Within r²SCAN, trigonal CuHgSe2 (space group P3m1) is found to have a minimum optical phonon frequency ω_min at the Γ point (imaginary modes negative) of 13.81 cm-1. Within r²SCAN, Sr2TiPbO6 (space group Fm-3m) is found to have a minimum optical phonon frequency ω_min at the Γ point (imaginary modes negative) of -167.7 cm-1, an average high-frequency dielectric constant of 5.029, a n∞ (orientational average) of 2.243 and a Δn (ne − no) of 0.000. ZnHfN2 (space group P3m1) was studied in PBEsol, where its minimum optical phonon frequency ω_min at the Γ point (imaginary modes negative) equals 92.10 cm-1, its average κL at 300 K equals 10.32 W m-1 K-1, its lattice thermal conductivity perpendicular to the c axis at 300 K equals 11.15 W m-1 K-1, its lattice thermal conductivity in the c direction at 300 K equals 8.662 W m-1 K-1 and its orientation-averaged phonon thermal conductivity at 300 K for isotopically pure material equals 10.48 W m-1 K-1. Within HSE06, rhombohedral MgBe3SeTe3 (space group R3m) is found to have a minimum optical phonon frequency ω_min at the Γ point (imaginary modes negative) of 39.04 cm-1. Within r²SCAN, tetragonal potassium sulfhydrate (space group I4/m) is found to have a minimum optical phonon frequency ω_min at the Γ point (imaginary modes negative) of 65.81 cm-1, an average high-frequency dielectric constant of 3.155, a n∞ (orientational average) of 1.776 and a Δn (ne − no) of -0.088. rhombohedral NiCdC2O6 (space group R-3) ((0001)-plane biaxial strain: +2%, cell clamped out of plane) was studied in SevenNet-0 (machine-learned potential), where its minimum optical phonon frequency ω_min at the Γ point (imaginary modes negative) equals 115.6 cm-1. Within HSE06, tetragonal Pt2Mg2Ca (space group I4/mmm) is found to have a minimum optical phonon frequency ω_min at the Γ point (imaginary modes negative) of 84.32 cm-1. monoclinic Au2SrBa4S7O (space group Cm) ((100)-plane biaxial strain: +3%, cell clamped out of plane) was studied in PBEsol, where its minimum optical phonon frequency ω_min at the Γ point (imaginary modes negative) equals 39.94 cm-1. orthorhombic AlIn2ScN4 (space group Cmmm) (at p = 4.5 GPa) was studied in r²SCAN, where its minimum optical phonon frequency ω_min at the Γ point (imaginary modes negative) equals 113.0 cm-1. trigonal Sn2Ta2S7Se (space group P3m1) (-0.75% [11-20] uniaxial strain) was studied in r2SCAN+D3(BJ), where its minimum optical phonon frequency ω_min at the Γ point (imaginary modes negative) equals 17.41 cm-1. Pb4MgTeSe4 (space group I4/m) (on the lattice of Pb4CdTeSe4) was studied in r²SCAN, where its minimum optical phonon frequency ω_min at the Γ point (imaginary modes negative) equals 19.30 cm-1. Within vdW-DF2, trigonal Sn2Ca (space group P-3m1) is found to have a minimum optical phonon frequency ω_min at the Γ point (imaginary modes negative) of 104.4 cm-1.